potassium tetraperoxoniobate (I-42m) was studied in r2SCAN (on a learned potential's structures, which DFT didn't relax again where its forces were small, with any size correction from that potential's own relaxations) (remark: here with no correction for the supercell's size), where its 3D migration barrier of interstitial H equals 0.485 eV.
CaScTi(PO4)3 (R3c) was studied in r2SCAN+U (on a learned potential's structures, which DFT didn't relax again where its forces were small, with any size correction from that potential's own relaxations), where its 3D migration barrier of interstitial H equals 0.917 eV.
Within r2SCAN (on a learned potential's structures, which DFT didn't relax again where its forces were small, with any size correction from that potential's own relaxations), BaZn2(AsO4)2 (P21/c) is found to have a 3D migration barrier of interstitial H of 0.754 eV.
Zn2Fe(PO4)2 (P21/c) (ion: H, by: interstitial, directions: 3) was studied in r2SCAN+U (on a learned potential's structures, which DFT didn't relax again where its forces were small, with any size correction from that potential's own relaxations), where its 3D migration barrier of interstitial H equals 0.945 eV.